Computed values

[SevenNet-0 (machine-learned potential)] tetragonal BaTiO3 (P4mm): formation energy from the elements = -3.14 eV atom⁻¹; vs lab value: formation enthalpy = -1659.8 kJ/mol (298 K)
[r²SCAN] Ga1 Ge2 Sc1 Se5 (P3m1) (remark: doubtful: it includes the strain energy of another functional's geometry): formation energy from the elements = -0.71 eV atom⁻¹